Computed values

SiO2 (amorphous, free surface OH: 1.4 nm⁻²), etch step (*O)Si(OH)3 + H2O(g) + H2O(g) → *OH + H2O(g) + Si(OH)4(g) (H2O breaking the last Si-O back bond, with a second H2O as the proton's relay; once the site has reacted with 2 H2O), at the silicon atom originally bound to oxygen at 1.62, 1.63, 1.63 and 1.64 Å, with the 1.64 Å bond being cleaved, 1.45 nm² slab model | transition-state theory on HSE06-D3(BJ)//r²SCAN+rVV10 with a ωB97M-V cluster correction (remark: r2SCAN+rVV10 missed its lab check on barriers; a higher saddle may lie on the way; one patch of a glass that a learned potential made; one site of one small amorphous model; the barrier may be largely the molecule's release from another site; the products lie above the transition state; the surface is metastable, as it has a lower form) | log10 of the rate constant in s⁻¹ for passage from the adsorbed state through the TS at 25 °C -25.5 | log10 of the rate constant in s⁻¹ for passage from the adsorbed state through the TS at 250 °C -8.9 | log10 of the rate constant in s⁻¹ for passage from the adsorbed state through the TS at 600 °C -0.1